Simulation summary

Crystal  Symmetry  Case  Functional  Result  measured
Li2BaCaP2(11-20) surface  P-3m1, trigonal  film thickness 6.6 Å  DFT-r2SCAN  calculated band gap 1.2 eV  -
Cd4ZnS4Te(11-20) surface  R3m, rhombohedral  film thickness 8.3 Å  TM  calculated band gap 1.6 eV  -
V3Ru  Fm-3m  neutral V vacancy (next to 8 V), 32-atom cell, Ru-rich  DFT-PBEsol  formation energy 2.2 eV  -
Mg2SiO4  P-3m1  Pb substituting for Si, 1 in 4  DSH  calculated widest gap near the Fermi level 6.154 eV; calculated gap between filled and empty levels 6.154 eV  undoped Mg2SiO4 (forsterite, Pnma): band gap 8.7 eV (300 K, normal-incidence specular reflectance)